Simulation summary

Crystal & Symmetry & Functional & Formation energy from the elements [eV per atom] & expt. \\
\hline
NaB3O5 & Pna21 & r²SCAN & -2.55 & Na2B6O10 (phase not stated): formation enthalpy = -1094.7 kcal/mol (polycrystal, 298 K, solution calorimetry) \\
Ag2 Br6 Re1 & R-3 & r²SCAN+rVV10 & -0.43 & - \\
Cu4 In1 & Imma & r²SCAN & 0.02 & - \\
Ag1 Ca3 Mg5 & P-62m & r²SCAN & -0.10 & - \\
Ag1 Ba1 Mg4 Zn2 & R-3m & r²SCAN & -0.09 & - \\
Au2 Ba5 Rh2 & Cmce & r²SCAN & -0.44 & - \\
Al9 Ti2 Y3 & Immm & r²SCAN & -0.45 & - \\
B2 Co8 Y1 Zr1 & Cmmm & r²SCAN & -0.23 & - \\
Cs1 K1 Se4 W1 & P21/m & r²SCAN+rVV10 & -1.00 & - \\
Sr2O(SO4) & C2/m & r²SCAN & -2.48 & - \\
Hf1 Sb1 Ti1 & P4/nmm & r²SCAN & -0.59 & - \\
Cl2 Ge1 O1 & Pnna & r²SCAN+rVV10 & -1.36 & - \\
Cr1 S6 Ti2 Zr1 & R3 & r²SCAN & -1.48 & - \\
Au4 Cd2 Sr1 & I4/mmm & r²SCAN & -0.51 & - \\
K3EuSb2O6 & P-3m1 & r²SCAN & -2.02 & - \\
Cs3Ac2NpTe6 & C2/m & r²SCAN+rVV10 & -1.66 & - \\
Co3 Mg1 Ni1 O8 & R3m & r²SCAN+U & -1.28 & - \\
C16H32N4O8S2 & P-1 & r²SCAN+rVV10 & -0.42 & - \\
Hf3 Ti4 & P63/m & r²SCAN & 0.04 & - \\
Cr5 W1 & Cmmm & r²SCAN & 0.10 & - \\
Cu1 Pt1 Si2 Y1 & I-4m2 & r²SCAN & -0.90 & - \\
Ca3 Cu6 Sn5 & Immm & r²SCAN & -0.33 & - \\
PdPt6Sb & P4/mmm & r²SCAN & -0.09 & - \\
Ir1 Ni1 Sc2 & Fm-3m & r²SCAN & -0.83 & - \\